Computed values

HSE06 predicts that Al2Ga2Sb3As (P3m1) has a calculated smallest direct gap of 0.667 eV.